Within r2SCAN+D3(BJ), HfPt2Se5Te (Cm) (remark: without LO-TO splitting) is found to have a highest zone-center phonon frequency of 241 cm-1.